DFT results

* ZrVSe2Te2, two-dimensional structure, +2.4% biaxial strain in its plane: PW91 total magnetic moment per atom 0.22 Bohr magnetons per atom
* Ru2Co2PdNi3 (Pmm2): LDA (VWN) total magnetic moment per atom 0.49 Bohr magnetons per atom
* V2SSeTe2 (P3m1): PBE+D3(BJ) total magnetic moment per atom 0.28 Bohr magnetons per atom
* Mn2Se3 (R-3c), on the lattice of Mn2S3: HSE06 total magnetic moment per atom 0.00 Bohr magnetons per atom
* VSe2, sheet, +1.5% biaxial strain in its plane: GGA-PBEsol (remark: not the ground state) total magnetic moment per atom 0.15 Bohr magnetons per atom
* La2CoFeO6 (P4/mmm): LDA+U total magnetic moment per atom 0.57 Bohr magnetons per atom
* VSnS4, two-dimensional structure, +1% biaxial strain in its plane: r²SCAN total magnetic moment per atom 0.16 Bohr magnetons per atom
* MnS2 (manganese disulphide) (Pnnm), -0.75% uniaxial strain along [100]: AM05 total magnetic moment per atom 0.00 Bohr magnetons per atom
* MnP2GeS6, two-dimensional structure, on the lattice of MnP2GeSe6: GGA-PBEsol total magnetic moment per atom 0.50 Bohr magnetons per atom
* KEuHfNbO6 (F-43m): PBE+U total magnetic moment per atom 0.70 Bohr magnetons per atom
* Pb2FeTaO6 (Fm-3m): GGA-PBEsol (remark: doubtful: the run may have ended in a false, metastable or unconverged electronic or spin state) total magnetic moment per atom 0.10 Bohr magnetons per atom
* CdZnMn4O8 (F222): RPBE total magnetic moment per atom 0.00 Bohr magnetons per atom
* Li2MnV3O8 (R3m), at 4 GPa: mBJ total magnetic moment per atom 0.57 Bohr magnetons per atom
* Cr8Ni12B6Sn3 (Fm-3m): GGA-PBE total magnetic moment per atom 0.00 Bohr magnetons per atom
* Ti4CoNiCu2 (P4mm): GGA-PBEsol total magnetic moment per atom 0.13 Bohr magnetons per atom
* InCrO3 (R3c), +1% biaxial strain in the (10-10) plane: GGA-PBE total magnetic moment per atom 0.60 Bohr magnetons per atom